## tetragonal InGaAs<sub>2</sub>(001) [zincblende (100)] with a tetragonal SrNb<sub>4</sub>O<sub>6</sub>(001) overlayer
r2SCAN+rVV10 results
shortest distance across: 1.96 Å
interface dipole: -2.36 eV

## monoclinic PbTi<sub>3</sub>O<sub>7</sub>(001) with an orthorhombic BaPdS<sub>2</sub>(110) overlayer
r2SCAN+rVV10 results
work of separation: 0.93 J/m²
shortest distance across: 2.44 Å
interface dipole: -1.42 eV

## Al<sub>0.9</sub>Hf<sub>0.1</sub>O<sub>1.55</sub> on an InGaAs<sub>2</sub> substrate
r2SCAN with hybrid band edges results
remark: a learned potential made the glass; this method failed its lab check
electron barrier: 2.952 eV
hole barrier: 3.634 eV

## TaB–Si(110) interface
r2SCAN with HSE06 band edges results
remark: this method failed its lab check
electron barrier: 0.50 eV
hole barrier: 0.62 eV

## trigonal SnSe<sub>2</sub>(0001)/orthorhombic Ca<sub>3</sub>GeO(110) stack
r2SCAN+rVV10 with HSE06 band edges results
valence offset (film less substrate): -1.27 eV
conduction offset (film less substrate): -0.61 eV

## CuAu(101) on Al2O3(100) (β-gallia structure)
r2SCAN+rVV10 with HSE06 band edges results
electron barrier: 2.99 eV

## CdSe<sub>0.4375</sub>Te<sub>0.5625</sub>/Zn<sub>0.0625</sub>Mg<sub>0.9375</sub>Te (substrate: MgTe(001))
HSE06+SOC results
electron barrier from the first layer into the second: 1.313 eV
hole barrier from the first layer into the second: 0.454 eV
theoretical first layer's gap: 1.111 eV
theoretical second layer's gap: 2.877 eV

## cubic SiC<sub>2</sub>N<sub>4</sub>(110)/cubic PbTiO<sub>3</sub>(110) stack
r2SCAN+rVV10 with HSE06 band edges results
valence offset (film less substrate): -0.43 eV
conduction offset (film less substrate): 2.42 eV

## hexagonal BN(0001)/tetragonal AgLaOS(001) stack
r2SCAN+rVV10 with HSE06 band edges results
valence offset (film less substrate): -2.69 eV
conduction offset (film less substrate): 0.43 eV

## ZrVSi–β-Ga<sub>2</sub>O<sub>3</sub>(100) interface
r²SCAN results
interface energy: -1.39 J/m²

## P-3m1 Ba5Nb4O15(0001)/R-3m LiCoO2(0001)
r2SCAN+rVV10 with HSE06 band edges results
valence offset (film less substrate): -2.03 eV
conduction offset (film less substrate): -2.18 eV

## Y<sub>3</sub>Si<sub>5</sub>–Si(111) interface, with Ge segregation
r2SCAN with HSE06 band edges results
remark: this method failed its lab check
electron barrier: 0.18 eV
hole barrier: 0.94 eV

## fluorite-type NiSi<sub>2</sub>(110) with a L10 MnPt(110) overlayer
r2SCAN+rVV10 results
work of separation: 3.39 J/m²
shortest distance across: 2.38 Å
contact potential: 0.01 eV

## YB<sub>12</sub>–diamond(100) interface
r²SCAN results
interface energy: 2.00 J/m²

## Se in place of Ge or Si at the interface of CoSi2(001) on Si0.5Ge0.5(001), 1.62×10¹⁴ per cm²
r²SCAN results
remark: the contact is strongly strained; a lone dopant may differ; an idealized interface; this method failed its lab check
energy relative to the main interface site (in place of Si, in the second atomic layer of CoSi2): 0.40 eV
energy relative to the main interface site (in place of Co, in the interior of CoSi2): 1.07 eV
energy relative to the main interface site (in place of Si, in the interior of CoSi2): 1.13 eV

## Fe(110)/IrSi(011) stack
r2SCAN+rVV10 results
work of separation: 4.06 J/m²
work of adhesion (at most twice the metal's surface energy): 4.06 J/m²
contact angle: 65 degrees
spacing: 1.78 Å

## R-3c LaAlO3(01-12) on P4/mmm TiAl(001), which rearranged
r2SCAN+rVV10 results
remark: carriers leaked into the film; this method missed its lab check
electronic permittivity of the film along the normal: 4.44

## tetragonal TaAs(001) with a B2 TiTc(100) overlayer
r2SCAN+rVV10 results
shortest distance across: 2.51 Å
contact potential: 0.03 eV

## Si<sub>0.6</sub>Sc<sub>0.4</sub>O<sub>1.8</sub> on a Si<sub>3</sub>Ge substrate
dielectric-dependent PBE0 results
remark: a learned potential made the glass; this method failed its lab check
theoretical insulator gap: 7.853 eV

## PbSnO<sub>3</sub>/La<sub>0.5</sub>Bi<sub>0.5</sub>Al<sub>0.75</sub>Sc<sub>0.25</sub>O<sub>3</sub> (substrate: GdScO<sub>3</sub>(001))
a dielectric-dependent hybrid+SOC results
hole barrier from the first layer into the second: 0.165 eV
theoretical first layer's gap: 3.220 eV
theoretical second layer's gap: 4.354 eV

## W(110) on YAlO3(100) (orthorhombic perovskite structure)
r2SCAN+rVV10 results
remark: this method failed a lab check: a work of adhesion's change between two substrates
work of separation: 1.79 J/m²
work of adhesion (at most twice the metal's surface energy): 1.79 J/m²
contact angle: 123 degrees

## YIn<sub>3</sub>–CdS(000-1) interface
r2SCAN with HSE06 band edges results
remark: this method failed its lab check
electron barrier: 0.35 eV
hole barrier: 1.81 eV

## ZrSSe/SnSe<sub>2</sub> van der Waals heterostructure
HSE06 with r2SCAN's spin-orbit shift results
theoretical lower sheet's gap: 1.452 eV
theoretical upper sheet's gap: 1.376 eV

## Hf2Si on Si(110), with segregated Ge
r²SCAN results
interface energy: 1.02 J/m²